{"compound": "monoclinic HfO₂(-111) hydroxylated to 2.3 bridged and 2.3 terminal OH groups/nm²", "system": "surface O atom (bonded to 3 Hf, and to Hf of the adsorbate; 1.3 Å below the adsorbate-free surface's top heavy atom) beside the adsorbed product of the step O-Hf(NEtMe)3* → O-HfH(NEtMe)2* + MeN=CHMe (earlier: Hf(NEtMe)4 binds at O-H and loses NEtMe as HNEtMe), adsorbed at a surface density of 0.76 × 10¹⁴ per cm²", "method": "HSE06 ΔSCF on r2SCAN+rVV10 geometries", "remark": "its lab check passed, but had no case like this; the product may have lower forms", "O 1s BE (vs. E_vac of the adsorbate-free surface, one-point calibration to experiment) [eV]": 535.22, "O 1s binding energy shift relative to the substrate peak [eV]": 0.03}
{"compound": "SiO₂(101) (α-cristobalite, single SiOH: 4.9 nm⁻²)", "system": "surface O atom (bonded to H and Si, and to Al of the adsorbate; donating an H bond to O; level with the adsorbate-free surface's top heavy atom) beside intact adsorbed AlEt3, adsorbed at a surface density of 0.61 × 10¹⁴ per cm²", "method": "r2SCAN ΔSCF on r2SCAN+rVV10 geometries", "remark": "its lab check passed, but had no case like this", "O 1s BE (vs. E_vac of the adsorbate-free surface, one-point calibration to experiment) [eV]": 539.27, "O 1s binding energy shift relative to the substrate peak [eV]": 1.30, "O 1s XPS shift due to initial-state effects, measured from the substrate's own peak [eV]": 1.10, "final-state (screening) contribution to the O 1s binding energy shift from the substrate line [eV]": 0.20}
{"compound": "adsorbate-free Mo(110)", "system": "O atom (in C5O5W; bonded to C, and to 3 Mo of the surface) of the adsorbed product of the step W(CO)6 → W(CO)5* + CO*, adsorbed at a surface density of 0.89 × 10¹⁴ per cm²", "method": "r2SCAN ΔSCF on r2SCAN+rVV10 geometries", "remark": "its lab check passed, but had no case like this; the product may have lower forms", "O 1s core-level binding energy relative to EF (calibrated against one experimental peak) [eV]": 531.74}
{"compound": "α-Al₂O₃ (0001) (hydroxylated, bridging OH: 15.3 nm⁻²)", "system": "surface O atom (bonded to H and 2 Al, and to In of the adsorbate; donating 2 H bonds to O; 0.1 Å above the adsorbate-free surface's top heavy atom) beside intact adsorbed InEt3, adsorbed at a surface density of 0.73 × 10¹⁴ per cm²", "method": "r2SCAN ΔSCF on r2SCAN+rVV10 geometries", "remark": "its lab check passed, but had no case like this", "O 1s BE (vs. E_vac of the adsorbate-free surface, one-point calibration to experiment) [eV]": 535.80, "O 1s binding energy shift relative to the substrate peak [eV]": 1.56, "O 1s XPS shift due to initial-state effects, measured from the substrate's own peak [eV]": 1.32, "final-state (screening) contribution to the O 1s binding energy shift from the substrate line [eV]": 0.24}
{"compound": "clean GaAs(110) surface", "system": "O atom (bonded to 3 Ga of the surface) of reacted O3 (split into O2 (on As and Ga) and O (on Ga)), adsorbed at a surface density of 0.74 × 10¹⁴ per cm²", "method": "r2SCAN ΔSCF on r2SCAN+rVV10 geometries", "remark": "its lab check passed, but had no case like this; other products may be lower", "O 1s BE (vs. E_vac of the adsorbate-free surface, one-point calibration to experiment) [eV]": 535.46}
{"compound": "Si(100)-(2×1), with one F on each dimer atom", "system": "O atom (bonded to Mo) of intact adsorbed MoO2Cl2, coverage 0.85 per nm²", "method": "PBEsol ΔSCF on r2SCAN+rVV10 geometries", "remark": "its lab check passed, but had no case like this; a bond of the surface opens; less sure, as electrons probably drifted into a level that the hole pulls down", "O 1s BE (vs. E_vac of the adsorbate-free surface, one-point calibration to experiment) [eV]": 537.19}
{"compound": "bare amorphous InGaZnO4", "system": "O atom (bonded to C, and to Zn of the surface) of intact adsorbed Mo(CO)6, coverage 0.86 per nm²", "method": "PBEsol ΔSCF on r2SCAN+rVV10 geometries", "remark": "its lab check passed, but had no case like this; one small patch, and a learned potential made the glass", "O 1s BE (vs. E_vac of the adsorbate-free surface, one-point calibration to experiment) [eV]": 539.61, "O 1s binding energy shift relative to the substrate peak [eV]": 3.52}
{"compound": "NH₂- and NH-covered beta-phase Si₃N₄(0001) (6.0 and 6.0 per nm², respectively)", "system": "O atom (in C9H21O3Ti; bonded to C and Ti; one of 3 alike) of the adsorbed product of the step N-H* + Ti(OiPr)4 → N-Ti(OiPr)3* + iPrOH, adsorbed at a surface density of 0.67 × 10¹⁴ per cm²", "method": "HSE06 ΔSCF on r2SCAN+rVV10 geometries", "remark": "its lab check passed, but had no case like this; the product may have lower forms", "O 1s BE (vs. E_vac of the adsorbate-free surface, one-point calibration to experiment) [eV]": 535.42}
{"compound": "hydroxylated (0001) surface of wurtzite ZnO with 5.6 bridging OH groups per nm²", "system": "surface O atom (bonded to 2 H and Zn; donating an H bond to O, donating an H bond to S; 0.6 Å above the adsorbate-free surface's top heavy atom) beside reacted EtSH (split into C2H5S (on Zn) and H (on O)), adsorbed at a surface density of 0.92 × 10¹⁴ per cm²", "method": "HSE06 ΔSCF on r2SCAN+rVV10 geometries", "remark": "its lab check passed, but had no case like this; the slab has an unscreened polarization field; the slab's own field lowers the top's lines by roughly 0.2 eV against the substrate's; other products may be lower", "O 1s BE (vs. E_vac of the adsorbate-free surface, one-point calibration to experiment) [eV]": 535.89, "O 1s binding energy shift relative to the substrate peak [eV]": 2.78}
{"compound": "Ir(111)-(2×2) with 0.25 ML of O in fcc sites", "system": "surface O atom (bonded to Ir, and to C and Si of the adsorbate; 1.1 Å above the adsorbate-free surface's top heavy atom) beside reacted SiMe3(NMe2) (split into C4H12NSi (on Ir and O) and CH3 (on O)), adsorbed at a surface density of 0.98 × 10¹⁴ per cm²", "method": "PBEsol ΔSCF on r2SCAN+rVV10 geometries", "remark": "its lab check passed, but had no case like this; other products may be lower", "O 1s core-level binding energy relative to EF (calibrated against one experimental peak) [eV]": 532.48}
{"compound": "bare RuAl(110)", "system": "O atom (in O3Ru; bonded to Ru) of reacted RuO4 (split into O2Ru (on Al and Ru) and 2 × O (on Al and Ru)), coverage 1.00 per nm²", "method": "RPBE ΔSCF on r2SCAN+rVV10 geometries", "remark": "its lab check passed, but had no case like this; other products may be lower", "O 1s core-level binding energy relative to EF (calibrated against one experimental peak) [eV]": 529.32}
{"compound": "bare AlN(10-10)", "system": "O atom (in ClMoO2; bonded to Mo, and to Al of the surface) of the adsorbed product of the step MoO2Cl2 → MoO2Cl* + Cl*, coverage 1.08 per nm²", "method": "PBEsol ΔSCF on r2SCAN+rVV10 geometries", "remark": "its lab check passed, but had no case like this; the product may have lower forms", "O 1s BE (vs. E_vac of the adsorbate-free surface, one-point calibration to experiment) [eV]": 535.79}